- free-standing Hf0.5Zr0.5O2 slab (parent phase: monoclinic P21/c, orientation: (101), cation layers: 8), layered Hf/Zr ordering, 2 adsorbed H2O per face, 41 Å² surface cell: one-shot HSE06 on r2SCAN+rVV10 orbitals and geometries (remark: not checked against measurements; sensitive to the arrangement of H; the k-mesh can miss a band edge) ionisation potential averaged over the two faces 7.89 eV, electron affinity referenced to the mean vacuum level of the two surfaces 2.09 eV, theoretical E_gap (counting any surface states) 5.80 eV
- 16-formula-unit anatase TiO2 cell containing 1 substitutional Y_Ti and 1 interstitial Li_i, space group P1, lowest-energy configuration sampled, fully relaxed at zero pressure, a ≤ b in the parent anatase frame, single domain, strain held fixed, 0 K: LDA (remark: the same calculation in r2SCAN+rVV10 missed its lab check; the cell is polar, so this may be a frozen ferroelectric's response) average static permittivity ⟨εs⟩ 55.7, zero-frequency relative permittivity along a 58.1, total (electronic + ionic) dielectric constant along b 82.3, static k value in the c direction 26.7
- H-terminated Si(110) (one H per top Si atom) with 1.6 HF per nm² adsorbed, reaction HF(g) → HF(surface, split or whole), cell area 1.25 nm²: rev-vdW-DF2//r2SCAN+rVV10 (remark: r2SCAN+rVV10 missed its lab check on metals; a rebuilt layer, which a real surface needn't reach) avg. reaction energy, initial coverage 0.8 nm⁻², final coverage as stated -1.29 eV
- NiAl (nickel monoaluminide) (No. 221), random substitution of nickel by rhodium, 2.8 defects per 100 lattice sites, i.e. 6% of the Ni sublattice: PBEsol minimum Rh–Rh nearest-neighbor distance 2.89 Å, d_min(Rh–Ni) 2.83 Å, d_min(Rh–Al) 2.50 Å, minimum Ni–Ni nearest-neighbor distance 2.83 Å, d_min(Ni–Al) 2.44 Å, minimum Al–Al nearest-neighbor distance 2.79 Å
- Si2CN4 (silicon carbodiimide nitride) (No. 41), platinum on the silicon site: DD-RSH-CAM (remark: spin-orbit coupling matters here, and is left out; less sure for a partly filled d or f shell) (+/0) donor level above the valence band 1.35 eV, (+/0) donor level below the conduction band 6.11 eV, (0/-) acceptor level above the valence band 2.75 eV, (0/-) acceptor level below the conduction band 4.70 eV, (-/2-) double acceptor level above the valence band 4.14 eV, (-/2-) double acceptor level below the conduction band 3.32 eV
- theta-aluminum(III) oxide (No. 12), pair made of a hydrogen interstitial defect and hafnium on the aluminum site, charge -1, Cs symmetry, local vibrational mode: the highest of 3: r²SCAN Δω_harm (H→D at the defect) -482.2 1/cm, harmonic H/D frequency ratio with the defect's H replaced by D 1.389
- reaction Cu(acac)2(g) + Zn(C2H5)2(g) → Cu(s) + Zn(g) + Hacac(g) + CH3C(CH2)OH(g) + CH2CO(g) + 2 C2H4(g), Hacac: acetylacetone (enol), acac: acetylacetonate: RPBE//rev-vdW-DF2 (remark: this method missed its lab check, putting depositions too far uphill) electronic energy change of the reaction, ΔE 2.18 eV, ΔrG at 200 °C, pi = 1 bar for every gas -0.86 eV, ΔrG at 300 °C, pi = 1 bar for every gas -1.44 eV, ΔrG at 400 °C, pi = 1 bar for every gas -2.01 eV
- WBr5 adsorbed at 4.8 CH3 nm⁻² precoverage on the Si-terminated tetragonal WSi2(112) surface, A = 1.24 nm²: r2SCAN+rVV10//rev-vdW-DF2 (remark: the same calculation in rev-vdW-DF2 missed its lab check on clean surfaces; the surface itself rearranges; the layer rearranges into a higher form than its reference, and a lower one may exist) chemisorption or physisorption energy (negative if bound) -1.06 eV, change in adsorption energy relative to the clean surface (positive = weaker binding) 2.70 eV